Calculated properties

formula & space group & system & method & overall reaction energy, normalized per atom removed [eV] \\
\hline
periodic bulk crystal of HfF$_4$ & C2/c & etch reaction HfF4(s) + 3 Hdmae(g) → HfF(dmae)3(g) + 3 HF(g) (dmae = 2-dimethylaminoethoxide) & r2SCAN+rVV10 & 2.56 \\